Calculated properties

r2SCAN+rVV10 run on amorphous Al-B-Zr-O-N (cation ratio Al:B:Zr = 64:21:15, N/(N+O) = 0.14) (remark: a learned potential made the glass) finished: vibrational specific heat (harmonic, T = 500 K) = 0.891 J g⁻¹ K⁻¹, vibrational specific heat (harmonic, T = 600 K) = 0.943 J g⁻¹ K⁻¹
r2SCAN+rVV10 run on amorphous InWZnOx (In:W:Zn = 71:16:13) (remark: a learned potential made the glass) finished: vibrational specific heat (harmonic, T = 100 K) = 0.166 J g⁻¹ K⁻¹, vibrational specific heat (harmonic, T = 150 K) = 0.236 J g⁻¹ K⁻¹, vibrational specific heat (harmonic, T = 200 K) = 0.289 J g⁻¹ K⁻¹, vibrational specific heat (harmonic, T = 250 K) = 0.328 J g⁻¹ K⁻¹, vibrational specific heat (harmonic, T = 300 K) = 0.356 J g⁻¹ K⁻¹, vibrational specific heat (harmonic, T = 400 K) = 0.391 J g⁻¹ K⁻¹
r2SCAN+rVV10 run on amorphous As–Sb–S (24 at.% As, 7 at.% Sb and 69 at.% S) (remark: a learned potential made the glass) finished: vibrational specific heat (harmonic, T = 100 K) = 0.288 J g⁻¹ K⁻¹, vibrational specific heat (harmonic, T = 150 K) = 0.367 J g⁻¹ K⁻¹, vibrational specific heat (harmonic, T = 200 K) = 0.415 J g⁻¹ K⁻¹, vibrational specific heat (harmonic, T = 250 K) = 0.444 J g⁻¹ K⁻¹, vibrational specific heat (harmonic, T = 300 K) = 0.462 J g⁻¹ K⁻¹, vibrational specific heat (harmonic, T = 400 K) = 0.483 J g⁻¹ K⁻¹
r2SCAN+rVV10 run on amorphous aluminum zirconium titanium oxide (Zr/(Al+Zr+Ti) = 0.19, Ti/(Al+Zr+Ti) = 0.05) (remark: a learned potential made the glass) finished: vibrational specific heat (harmonic, T = 100 K) = 0.199 J g⁻¹ K⁻¹, vibrational specific heat (harmonic, T = 150 K) = 0.348 J g⁻¹ K⁻¹, vibrational specific heat (harmonic, T = 200 K) = 0.477 J g⁻¹ K⁻¹, vibrational specific heat (harmonic, T = 250 K) = 0.581 J g⁻¹ K⁻¹, vibrational specific heat (harmonic, T = 300 K) = 0.661 J g⁻¹ K⁻¹, vibrational specific heat (harmonic, T = 400 K) = 0.771 J g⁻¹ K⁻¹
r2SCAN+rVV10 run on amorphous Sn45Zn23Ge21Si11 oxide (remark: a learned potential made the glass) finished: vibrational specific heat (harmonic, T = 100 K) = 0.188 J g⁻¹ K⁻¹, vibrational specific heat (harmonic, T = 150 K) = 0.276 J g⁻¹ K⁻¹, vibrational specific heat (harmonic, T = 200 K) = 0.345 J g⁻¹ K⁻¹, vibrational specific heat (harmonic, T = 250 K) = 0.398 J g⁻¹ K⁻¹, vibrational specific heat (harmonic, T = 300 K) = 0.438 J g⁻¹ K⁻¹, vibrational specific heat (harmonic, T = 400 K) = 0.493 J g⁻¹ K⁻¹
r2SCAN+rVV10 run on amorphous Si0.684N0.316:H (21 at.% H, ρ = 2.555 g/cm³) (remark: a learned potential made the glass) finished: vibrational specific heat (harmonic, T = 100 K) = 0.243 J g⁻¹ K⁻¹, vibrational specific heat (harmonic, T = 150 K) = 0.410 J g⁻¹ K⁻¹, vibrational specific heat (harmonic, T = 200 K) = 0.556 J g⁻¹ K⁻¹, vibrational specific heat (harmonic, T = 250 K) = 0.677 J g⁻¹ K⁻¹, vibrational specific heat (harmonic, T = 300 K) = 0.775 J g⁻¹ K⁻¹, vibrational specific heat (harmonic, T = 400 K) = 0.918 J g⁻¹ K⁻¹
r2SCAN+rVV10 run on amorphous Si38Ba35B27 oxide (remark: a learned potential made the glass) finished: vibrational specific heat (harmonic, T = 100 K) = 0.225 J g⁻¹ K⁻¹, vibrational specific heat (harmonic, T = 150 K) = 0.307 J g⁻¹ K⁻¹, vibrational specific heat (harmonic, T = 200 K) = 0.373 J g⁻¹ K⁻¹, vibrational specific heat (harmonic, T = 250 K) = 0.428 J g⁻¹ K⁻¹, vibrational specific heat (harmonic, T = 300 K) = 0.474 J g⁻¹ K⁻¹, vibrational specific heat (harmonic, T = 400 K) = 0.543 J g⁻¹ K⁻¹
r2SCAN+rVV10 run on amorphous hafnium aluminum oxide (Al/(Hf+Al) = 0.11) (remark: a learned potential made the glass) finished: vibrational specific heat (harmonic, T = 500 K) = 0.337 J g⁻¹ K⁻¹, vibrational specific heat (harmonic, T = 600 K) = 0.349 J g⁻¹ K⁻¹
r2SCAN+rVV10 run on amorphous SiAlCaOx (Si:Al:Ca = 41:38:21) (remark: a learned potential made the glass) finished: vibrational specific heat (harmonic, T = 100 K) = 0.268 J g⁻¹ K⁻¹, vibrational specific heat (harmonic, T = 150 K) = 0.426 J g⁻¹ K⁻¹, vibrational specific heat (harmonic, T = 200 K) = 0.556 J g⁻¹ K⁻¹, vibrational specific heat (harmonic, T = 250 K) = 0.663 J g⁻¹ K⁻¹, vibrational specific heat (harmonic, T = 300 K) = 0.749 J g⁻¹ K⁻¹, vibrational specific heat (harmonic, T = 400 K) = 0.874 J g⁻¹ K⁻¹
r2SCAN+rVV10 run on amorphous TiHfBaOx (Ti:Hf:Ba = 74:19:7) (remark: a learned potential made the glass) finished: vibrational specific heat (harmonic, T = 500 K) = 0.586 J g⁻¹ K⁻¹, vibrational specific heat (harmonic, T = 600 K) = 0.608 J g⁻¹ K⁻¹
r2SCAN+rVV10 run on amorphous TiAlHfOx (Ti:Al:Hf = 48:40:12) (remark: a learned potential made the glass) finished: vibrational specific heat (harmonic, T = 500 K) = 0.718 J g⁻¹ K⁻¹, vibrational specific heat (harmonic, T = 600 K) = 0.749 J g⁻¹ K⁻¹
r2SCAN+rVV10 run on amorphous SiCaLaOx (Si:Ca:La = 54:35:11) (remark: a learned potential made the glass) finished: vibrational specific heat (harmonic, T = 100 K) = 0.260 J g⁻¹ K⁻¹, vibrational specific heat (harmonic, T = 150 K) = 0.390 J g⁻¹ K⁻¹, vibrational specific heat (harmonic, T = 200 K) = 0.490 J g⁻¹ K⁻¹, vibrational specific heat (harmonic, T = 250 K) = 0.569 J g⁻¹ K⁻¹, vibrational specific heat (harmonic, T = 300 K) = 0.631 J g⁻¹ K⁻¹, vibrational specific heat (harmonic, T = 400 K) = 0.721 J g⁻¹ K⁻¹
r2SCAN+rVV10 run on amorphous In–Si–As–S (10 at.% In, 13 at.% Si, 6 at.% As and 71 at.% S) (remark: a learned potential made the glass) finished: vibrational specific heat (harmonic, T = 100 K) = 0.293 J g⁻¹ K⁻¹, vibrational specific heat (harmonic, T = 150 K) = 0.384 J g⁻¹ K⁻¹, vibrational specific heat (harmonic, T = 200 K) = 0.444 J g⁻¹ K⁻¹, vibrational specific heat (harmonic, T = 250 K) = 0.483 J g⁻¹ K⁻¹, vibrational specific heat (harmonic, T = 300 K) = 0.509 J g⁻¹ K⁻¹, vibrational specific heat (harmonic, T = 400 K) = 0.540 J g⁻¹ K⁻¹
r²SCAN run on amorphous W–Nb–Ni (50 at.% W, 32 at.% Nb and 18 at.% Ni) (remark: a learned potential made the glass; some cells are partly ordered) finished: vibrational specific heat (harmonic, T = 100 K) = 0.127 J g⁻¹ K⁻¹, vibrational specific heat (harmonic, T = 150 K) = 0.156 J g⁻¹ K⁻¹, vibrational specific heat (harmonic, T = 200 K) = 0.169 J g⁻¹ K⁻¹, vibrational specific heat (harmonic, T = 250 K) = 0.175 J g⁻¹ K⁻¹, vibrational specific heat (harmonic, T = 300 K) = 0.179 J g⁻¹ K⁻¹, vibrational specific heat (harmonic, T = 400 K) = 0.183 J g⁻¹ K⁻¹
r2SCAN+rVV10 run on amorphous Zn59In41 oxide (remark: a learned potential made the glass) finished: vibrational specific heat (harmonic, T = 500 K) = 0.481 J g⁻¹ K⁻¹, vibrational specific heat (harmonic, T = 600 K) = 0.494 J g⁻¹ K⁻¹
r2SCAN+rVV10 run on amorphous SiCaTiAlOx (Si:Ca:Ti:Al = 58:16:15:11) (remark: a learned potential made the glass) finished: vibrational specific heat (harmonic, T = 100 K) = 0.268 J g⁻¹ K⁻¹, vibrational specific heat (harmonic, T = 150 K) = 0.419 J g⁻¹ K⁻¹, vibrational specific heat (harmonic, T = 200 K) = 0.542 J g⁻¹ K⁻¹, vibrational specific heat (harmonic, T = 250 K) = 0.643 J g⁻¹ K⁻¹, vibrational specific heat (harmonic, T = 300 K) = 0.725 J g⁻¹ K⁻¹, vibrational specific heat (harmonic, T = 400 K) = 0.845 J g⁻¹ K⁻¹
r2SCAN+rVV10 run on amorphous Al73Hf20Y7 oxide (remark: a learned potential made the glass) finished: vibrational specific heat (harmonic, T = 500 K) = 0.632 J g⁻¹ K⁻¹, vibrational specific heat (harmonic, T = 600 K) = 0.662 J g⁻¹ K⁻¹
r2SCAN+rVV10 run on amorphous AlSiGeLaOx (Al:Si:Ge:La = 45:25:19:11) (remark: a learned potential made the glass) finished: vibrational specific heat (harmonic, T = 100 K) = 0.215 J g⁻¹ K⁻¹, vibrational specific heat (harmonic, T = 150 K) = 0.337 J g⁻¹ K⁻¹, vibrational specific heat (harmonic, T = 200 K) = 0.439 J g⁻¹ K⁻¹, vibrational specific heat (harmonic, T = 250 K) = 0.522 J g⁻¹ K⁻¹, vibrational specific heat (harmonic, T = 300 K) = 0.589 J g⁻¹ K⁻¹, vibrational specific heat (harmonic, T = 400 K) = 0.684 J g⁻¹ K⁻¹
r2SCAN+rVV10 run on amorphous Si:H (27 at.% H, ρ = 1.958 g/cm³) (remark: a learned potential made the glass) finished: vibrational specific heat (harmonic, T = 100 K) = 0.320 J g⁻¹ K⁻¹, vibrational specific heat (harmonic, T = 150 K) = 0.496 J g⁻¹ K⁻¹, vibrational specific heat (harmonic, T = 200 K) = 0.640 J g⁻¹ K⁻¹, vibrational specific heat (harmonic, T = 250 K) = 0.747 J g⁻¹ K⁻¹, vibrational specific heat (harmonic, T = 300 K) = 0.825 J g⁻¹ K⁻¹, vibrational specific heat (harmonic, T = 400 K) = 0.925 J g⁻¹ K⁻¹
r2SCAN+rVV10 run on amorphous Al-Si-O-N (cation ratio Al:Si = 65:35, N/(N+O) = 0.48) (remark: a learned potential made the glass) finished: vibrational specific heat (harmonic, T = 100 K) = 0.200 J g⁻¹ K⁻¹, vibrational specific heat (harmonic, T = 150 K) = 0.365 J g⁻¹ K⁻¹, vibrational specific heat (harmonic, T = 200 K) = 0.516 J g⁻¹ K⁻¹, vibrational specific heat (harmonic, T = 250 K) = 0.643 J g⁻¹ K⁻¹, vibrational specific heat (harmonic, T = 300 K) = 0.747 J g⁻¹ K⁻¹, vibrational specific heat (harmonic, T = 400 K) = 0.897 J g⁻¹ K⁻¹
r2SCAN+rVV10 run on amorphous Ge–Sb–Te (13 at.% Ge, 9 at.% Sb and 78 at.% Te) (remark: a learned potential made the glass) finished: vibrational specific heat (harmonic, T = 500 K) = 0.206 J g⁻¹ K⁻¹, vibrational specific heat (harmonic, T = 600 K) = 0.207 J g⁻¹ K⁻¹
r2SCAN+rVV10 run on amorphous B52Si22Al16Zn10 oxide (remark: a learned potential made the glass) finished: vibrational specific heat (harmonic, T = 500 K) = 1.01 J g⁻¹ K⁻¹, vibrational specific heat (harmonic, T = 600 K) = 1.09 J g⁻¹ K⁻¹
r2SCAN+rVV10 run on amorphous Ga–As–Se (30 at.% Ga, 21 at.% As and 49 at.% Se) (remark: a learned potential made the glass) finished: vibrational specific heat (harmonic, T = 500 K) = 0.324 J g⁻¹ K⁻¹, vibrational specific heat (harmonic, T = 600 K) = 0.326 J g⁻¹ K⁻¹
r2SCAN+rVV10 run on amorphous TiAlOx (Ti:Al = 71:29) (remark: a learned potential made the glass) finished: vibrational specific heat (harmonic, T = 500 K) = 0.861 J g⁻¹ K⁻¹, vibrational specific heat (harmonic, T = 600 K) = 0.897 J g⁻¹ K⁻¹
r2SCAN+rVV10 run on amorphous Hf75Nb25 oxide (remark: a learned potential made the glass) finished: vibrational specific heat (harmonic, T = 100 K) = 0.126 J g⁻¹ K⁻¹, vibrational specific heat (harmonic, T = 150 K) = 0.189 J g⁻¹ K⁻¹, vibrational specific heat (harmonic, T = 200 K) = 0.239 J g⁻¹ K⁻¹, vibrational specific heat (harmonic, T = 250 K) = 0.277 J g⁻¹ K⁻¹, vibrational specific heat (harmonic, T = 300 K) = 0.305 J g⁻¹ K⁻¹, vibrational specific heat (harmonic, T = 400 K) = 0.341 J g⁻¹ K⁻¹
r2SCAN+rVV10 run on amorphous silicon yttrium lanthanum oxide (Y/(Si+Y+La) = 0.13, La/(Si+Y+La) = 0.06) (remark: a learned potential made the glass) finished: vibrational specific heat (harmonic, T = 500 K) = 0.799 J g⁻¹ K⁻¹, vibrational specific heat (harmonic, T = 600 K) = 0.848 J g⁻¹ K⁻¹
r2SCAN+rVV10 run on amorphous Si:H (46 at.% H, ρ = 1.951 g/cm³) (remark: a learned potential made the glass) finished: vibrational specific heat (harmonic, T = 100 K) = 0.340 J g⁻¹ K⁻¹, vibrational specific heat (harmonic, T = 150 K) = 0.525 J g⁻¹ K⁻¹, vibrational specific heat (harmonic, T = 200 K) = 0.692 J g⁻¹ K⁻¹, vibrational specific heat (harmonic, T = 250 K) = 0.828 J g⁻¹ K⁻¹, vibrational specific heat (harmonic, T = 300 K) = 0.934 J g⁻¹ K⁻¹, vibrational specific heat (harmonic, T = 400 K) = 1.08 J g⁻¹ K⁻¹
r2SCAN+rVV10 run on amorphous Sn-Zn-In-O (cation ratio Sn:Zn:In = 56:23:21) (remark: a learned potential made the glass) finished: vibrational specific heat (harmonic, T = 500 K) = 0.452 J g⁻¹ K⁻¹, vibrational specific heat (harmonic, T = 600 K) = 0.466 J g⁻¹ K⁻¹
r2SCAN+rVV10 run on an amorphous solid of 40.0% P2O5, 20.0% Al2O3, 35.0% Na2O, 5.0% K2O by moles (remark: a learned potential made the glass) finished: vibrational specific heat (harmonic, T = 500 K) = 0.989 J g⁻¹ K⁻¹, vibrational specific heat (harmonic, T = 600 K) = 1.04 J g⁻¹ K⁻¹
r2SCAN+rVV10 run on amorphous Hf52Si48 oxynitride with 50% N (remark: a learned potential made the glass) finished: vibrational specific heat (harmonic, T = 500 K) = 0.415 J g⁻¹ K⁻¹, vibrational specific heat (harmonic, T = 600 K) = 0.436 J g⁻¹ K⁻¹
r²SCAN run on amorphous Co–B–P (77 at.% Co, 5 at.% B and 18 at.% P) (remark: a learned potential made the glass) finished: vibrational specific heat (harmonic, T = 500 K) = 0.463 J g⁻¹ K⁻¹, vibrational specific heat (harmonic, T = 600 K) = 0.469 J g⁻¹ K⁻¹
r2SCAN+rVV10 run on amorphous AlZrLuOx (Al:Zr:Lu = 60:29:11) (remark: a learned potential made the glass) finished: vibrational specific heat (harmonic, T = 500 K) = 0.644 J g⁻¹ K⁻¹, vibrational specific heat (harmonic, T = 600 K) = 0.673 J g⁻¹ K⁻¹